Ca impurity at the bcc Mo Σ7 (321)[-111] symmetric tilt GB, Mo substitutional site, 1.8 Å off the boundary plane, 1 solute/0.93 nm²; r²SCAN (remark: this method missed its lab check); segregation energy from substitutional solution in bulk molybdenum (negative when the solute is bound) -0.10 eV